Calculated properties

LDA run on Al₃As₂InSb₂ (R3m, #160), -1.5% isotropic strain within the (0001) plane finished: energy relative to the unstrained cell = 5.010 meV/atom, mean in-plane stress, positive in tension = -2.054 GPa
PET-OMAD-S (machine-learned potential) run on MnP-type NiSi, +1% isotropic strain within the (100) plane finished: energy relative to the unstrained cell = 1.498 meV/atom, mean in-plane stress, positive in tension = 2.049 GPa
r2SCAN50+SOC run on BaAg2Br8 (I422), +2% uniaxial strain along [110], other dimensions held (remark: doubtful: it relaxed to a cell whose proportions differ from the given one's by over 8%) finished: energy relative to the unstrained cell = 1.027 meV/atom, uniaxial stress, positive in tension = 0.475 GPa
PBEsol run on Mg2SeTe (R3m), -3.6% biaxial strain in the (0001) plane finished: energy relative to the unstrained cell = 17.78 meV/atom, mean in-plane stress, positive in tension = -2.742 GPa
HSE06 run on CGe₃Si₂ (Imm2, #44), [010], [100] shear strain component = +2.25% finished: energy relative to the unstrained cell = 1.616 meV/atom, shear stress = 1.290 GPa
PBEsol run on CdPb₄S₃Se₂ (I4mm, #107), +1.5% isotropic strain within the (110) plane finished: energy relative to the unstrained cell = 4.971 meV/atom, mean in-plane stress, positive in tension = 1.962 GPa
rigid-ion Morse (force field) run on O₄SnZr (I4̄m2, #119), +0.8% isotropic strain within the (001) plane finished: energy relative to the unstrained cell = 2.342 meV/atom, mean in-plane stress, positive in tension = 3.368 GPa
SevenNet-0 (machine-learned potential) run on Ba2Pd2SiGe5 (Amm2), +2.4% shear strain between [010] and [100] finished: energy relative to the unstrained cell = 0.480 meV/atom, shear stress = 0.282 GPa